Calculated properties

a dielectric-dependent hybrid with spin–orbit coupling predicts that the SrSn<sub>0.25</sub>Zr<sub>0.75</sub>O<sub>3</sub>–BiScO<sub>3</sub> heterointerface, strained to BiScO<sub>3</sub> (001) has a valence band offset E<sub>v</sub>(SrSn0.25Zr0.75O3) − E<sub>v</sub>(BiScO3) of -1.391 eV, a calculated energy gap of SrSn0.25Zr0.75O3 of 6.402 eV and a calculated energy gap of BiScO<sub>3</sub> of 3.488 eV.
r2SCAN+rVV10 with HSE06 band edges gives ThGe(100) (Fm-3m) on a ZrO<sub>2</sub>(100) (P4<sub>2</sub>/nmc) substrate (remark: this method failed a lab check: a barrier's change between two metals on one substrate) an E<sub>c</sub> − E<sub>F</sub> at the interface of 1.14 eV and an E<sub>F</sub> − E<sub>v</sub> at the interface of 4.55 eV.
r2SCAN+rVV10 predicts that ZrO<sub>2</sub>(110) (Fm-3m) with a KHgF<sub>3</sub>(110) (Pm-3m) overlayer has a work of separation (WoS) of 1.82 J m-2, a minimum atom–atom distance between film and substrate of 2.03 Å and an interface dipole potential of 1.06 eV.
hybrid DFT (HSE06) gives La incorporated on Ge or Si sites at the SiO<sub>2</sub>/Si<sub>0.5</sub>Ge<sub>0.5</sub>(001) heterojunction interface (incorporated dose: 1.62x10^14 at/cm2) (remark: includes band bending; a lone dopant may differ; an idealized interface; this method failed its lab check) an upward shift of the SiO<sub>2</sub> band edges relative to those of Si<sub>0.5</sub>Ge<sub>0.5</sub> caused by the dopant of -0.77 eV.
r2SCAN+rVV10 gives MoSi<sub>2</sub>(110) (molybdenum disilicide type) with a Pd(111) overlayer an interfacial separation of 2.07 Å.
r2SCAN+rVV10 gives Pt<sub>2</sub>Te<sub>3</sub>(0001) (R-3m) with a VRh<sub>3</sub>(111) (Pm-3m) overlayer a work of separation (WoS) of 2.04 J m-2, a minimum atom–atom distance between film and substrate of 2.54 Å and a Φ(VRh<sub>3</sub>) − Φ(Pt<sub>2</sub>Te<sub>3</sub>) of 0.50 eV.
r2SCAN+rVV10 gives P63/mmc Co(10-10) on Fm-3m Co2MnGa(100) a work of separation (WoS) of 4.53 J m-2, a minimum atom–atom distance between film and substrate of 2.17 Å and a Φ(Co) − Φ(Co<sub>2</sub>MnGa) of 0.45 eV.
r2SCAN+rVV10 predicts that YPt<sub>2</sub>(110) (Fd-3m) with a VB(010) (Cmcm) overlayer has a work of separation (WoS) of 4.06 J m-2, a minimum atom–atom distance between film and substrate of 2.23 Å and a Φ(VB) − Φ(YPt<sub>2</sub>) of -0.57 eV.
r2SCAN+rVV10 with HSE06 band edges predicts that the RbPrSe<sub>2</sub>(10-14) (R-3m)/BP(110) (F-43m) heterojunction (remark: 4f levels left out) has a valence band offset E<sub>v</sub>(RbPrSe<sub>2</sub>) − E<sub>v</sub>(BP) of -0.89 eV and a conduction band offset E<sub>c</sub>(RbPrSe<sub>2</sub>) − E<sub>c</sub>(BP) of -0.33 eV.
r2SCAN+rVV10 with HSE06 band edges predicts that YbHg(111) (Pm-3m) on a MnPS<sub>3</sub>(001) (C2/m) substrate (remark: this method failed a lab check: a barrier's change between two metals on one substrate) has an E<sub>c</sub> − E<sub>F</sub> at the interface of 0.55 eV and an E<sub>F</sub> − E<sub>v</sub> at the interface of 2.44 eV.
r2SCAN with HSE06 band edges predicts that Ti5Si3 on Si(001), with segregated Mg (remark: this method failed its lab check) has an E<sub>c</sub> − E<sub>F</sub> at the interface of 0.26 eV and an E<sub>F</sub> − E<sub>v</sub> at the interface of 0.86 eV.
hybrid DFT (HSE06) predicts that the CdSe(110) (F-43m)/ZnSnSb<sub>2</sub>(110) (I-42d) heterojunction (remark: not checked against measurements) has a valence band offset E<sub>v</sub>(CdSe) − E<sub>v</sub>(ZnSnSb<sub>2</sub>) of -1.49 eV and a conduction band offset E<sub>c</sub>(CdSe) − E<sub>c</sub>(ZnSnSb<sub>2</sub>) of -0.46 eV.
r2SCAN with HSE06 band edges gives a PdGa<sub>5</sub> contact on 4H-SiC(0001) (remark: this method failed its lab check) an E<sub>c</sub> − E<sub>F</sub> at the interface of 1.46 eV and an E<sub>F</sub> − E<sub>v</sub> at the interface of 1.68 eV.
DFT (r2SCAN) predicts that a Nb<sub>3</sub>Te contact on H-terminated diamond(100) has a specific interfacial energy of 0.30 J m-2.
DFT (r2SCAN) gives the InGaAs<sub>2</sub>/MgN<sub>0.26</sub>O<sub>0.61</sub> interface (remark: a learned potential made the glass; this method failed its lab check) a ρ (insulator) of 2.766 g/cc and a high-frequency dielectric constant of the insulator of 3.708.
DFT (r2SCAN) predicts that YH2 on GaN(10-10) has a specific interfacial energy of 0.63 J m-2.
r2SCAN+rVV10 with dielectric-dependent hybrid r2SCAN band edges gives the AgInSe<sub>2</sub>(103) (I-42d)/AgInS<sub>2</sub>(103) (I-42d) heterojunction, fit 3 (remark: not checked against measurements) a valence band offset E<sub>v</sub>(AgInSe<sub>2</sub>) − E<sub>v</sub>(AgInS<sub>2</sub>) of 0.42 eV and a conduction band offset E<sub>c</sub>(AgInSe<sub>2</sub>) − E<sub>c</sub>(AgInS<sub>2</sub>) of -0.29 eV.
r2SCAN+rVV10 predicts that CuPd(110) on Li-ended LiAlO2(101) (γ-LiAlO2 structure) (remark: this method failed a lab check: a work of adhesion's change between two substrates) has an interfacial cleavage energy of 0.75 J m-2, a work of adhesion (lesser of the work of separation and twice the metal surface energy) of 0.75 J m-2 and a contact angle θ of 128 °.
DFT (r2SCAN) gives RuTi on amorphous ZrO2 (remark: a learned potential made the glass) a vacuum work function of the separated metal slab of 3.756 eV and an unrelaxed W<sub>sep</sub> of 3.467 J m-2.
r2SCAN+rVV10 with HSE06 band edges predicts that the TiCoSb(110) (F-43m)/ZnSnP<sub>2</sub>(110) (I-42d) heterojunction has a valence band offset E<sub>v</sub>(TiCoSb) − E<sub>v</sub>(ZnSnP<sub>2</sub>) of 0.52 eV and a conduction band offset E<sub>c</sub>(TiCoSb) − E<sub>c</sub>(ZnSnP<sub>2</sub>) of 0.21 eV.
r2SCAN+rVV10 gives ZnGeAs<sub>2</sub>(100) (I-42d) with an AlInP<sub>2</sub>(001) (P-4m2) [zincblende (100)] overlayer, fit 3 a d<sub>min</sub> across the interface of 2.33 Å.
r2SCAN+rVV10 with HSE06 band edges gives MgAg(110) (Pm-3m) on a CaTiSiO<sub>5</sub>(100) (P2<sub>1</sub>/c) substrate (remark: this method failed a lab check: a barrier's change between two metals on one substrate) an E<sub>c</sub> − E<sub>F</sub> at the interface of 0.39 eV and an E<sub>F</sub> − E<sub>v</sub> at the interface of 4.35 eV.
r2SCAN+rVV10 predicts that Ca<sub>3</sub>Ti<sub>2</sub>O<sub>7</sub>(100) (Cmc2<sub>1</sub>) with a BeSe(110) (F-43m) overlayer has a work of separation (WoS) of 1.00 J m-2, a minimum atom–atom distance between film and substrate of 1.55 Å and an interface dipole potential of 3.24 eV.
DFT (r2SCAN) predicts that HfO<sub>2</sub> with a largely disordered Re<sub>3</sub>Y metal gate, with 2 O/nm² at the interface (remark: a learned potential made the glass) has a vacuum work function of the separated metal slab of 3.262 eV and an unrelaxed W<sub>sep</sub> of 3.826 J m-2.